DFT results

| formula | symmetry | method | net magnetic moment μ [μB/atom] |
|---|---|---|---|
| LiNi2MnO4 | Cmce | r2SCAN+U | 0.50 |